Q: What does rev-vdW-DF2 give for Sb substituting for Zr in ZrTiS3Se (P3m1) (1 in 4)?
A: The ΔE_sub is 4.79 eV.

Task: estimate the PBE+D3(BJ) result for Rh substituting for Pt in TiPtSe4 (P-3m1) (1 in 6).
Answer: ΔE_sub -0.18 eV

Task: estimate the MACE-MPA-0 (machine-learned potential) result for a Si atom occupying a P lattice site (Si_P) (next to 2 B) in GaB2P3 (I-4m2, No. 119) (1 out of 15).
Answer: ΔE_sub 0.82 eV

Task: estimate the DFT-PBE result for a Sn atom occupying an Al lattice site (Sn_Al) in AlInSb2 (P3m1, No. 156) ((0001)-oriented, in-plane biaxial strain of -1.2%, 1 of 9 sites doped) (remark: doubtful).
Answer: ΔE_sub 0.79 eV

Q: What does DFT (LDA) give for a Si atom occupying a P lattice site (Si_P) in B2NP (R3m, No. 160) (1 out of 7)?
A: The ΔE_sub is 1.79 eV.

Task: estimate the rev-vdW-DF2 result for a Pb atom occupying a Sb lattice site (Pb_Sb) (next to 6 Se) in GeSb2Se2Te2 (R3m, No. 160) (1 out of 8) (remark: doubtful: it includes the strain energy of another functional's geometry).
Answer: ΔE_sub -0.54 eV

Q: What does DFT (LDA) give for a Br atom occupying a S lattice site (Br_S) (site 3 of 3) in ZrHf2S3Se3 (P3m1, No. 156) (1 out of 12) (remark: doubtful: it includes the strain energy of another functional's geometry)?
A: The ΔE_sub is 0.06 eV.

Task: estimate the r2SCAN+SOC result for a S atom occupying a P lattice site (S_P) in AlYPAs (Pmm2, No. 25) (1 out of 8) (remark: doubtful: it includes the strain energy of another functional's geometry).
Answer: ΔE_sub -0.84 eV